Simulation summary

Calculations on Cs₆K₇ [No. 194] with r²SCAN yield a states at the Fermi level of 0.91 per eV per atom. Calculations on Ta5Cu4Si4 [I4/m] with r²SCAN yield a states at the Fermi level of 0.25 per eV per atom. Calculations on Pd₂CuZn₃Ga₃ [No. 189] with r²SCAN yield a states at the Fermi level of 0.23 per eV per atom. Calculations on La₂PtO₄ [No. 139] with r²SCAN yield a states at the Fermi level of 0.21 per eV per atom. Calculations on Ca₂CuAu₆ [No. 164] with r²SCAN yield a states at the Fermi level of 0.42 per eV per atom. With r²SCAN, we obtain for W₂NiIr₉ [No. 123] a states at the Fermi level of 0.56 per eV per atom. Calculations on Ni5Zn2As [I4/mmm] with r²SCAN yield a states at the Fermi level of 0.60 per eV per atom. With r²SCAN, we obtain for Cu₂Zn₃Al [No. 70] a states at the Fermi level of 0.29 per eV per atom. Calculations on TiV₂Mo₅ [No. 139] with r²SCAN yield a states at the Fermi level of 0.71 per eV per atom. Calculations on CrRh₂Te₄ [No. 12] with r²SCAN yield a states at the Fermi level of 0.33 per eV per atom. With r²SCAN, we obtain for Fe₃Sn [No. 139] a states at the Fermi level of 0.58 per eV per atom. With r²SCAN, we obtain for La₂AlSi [No. 11] a states at the Fermi level of 0.41 per eV per atom.